SrCaSi in Pnma, electrons; r²SCAN+SOC (remark: The undoped crystal's own electrons and holes change the coefficient by 10 μV/K or more up to 10¹⁹ per cm³ at 900 K, and the second set's often at heavier doping and lower temperature too. Those values hang on the gap, and on giving electrons and holes the same relaxation time. r2SCAN usually makes a gap too narrow. HSE06 gives these bands a gap of 0.86 eV); maximum PF/τ at 300 K 7.0 ×10¹⁰ W/(m K² s); maximum PF/τ at 600 K 22 ×10¹⁰ W/(m K² s); maximum PF/τ at 900 K 36 ×10¹⁰ W/(m K² s)